DFT results

| Crystal | Symmetry | Method | Formation energy [eV/atom] |
|---|---|---|---|
| rhombohedral NiPd12Au6 | R-3 | r²SCAN | -0.06 |
| tetragonal Pt2CuIn | P4/mmm | r²SCAN | -0.43 |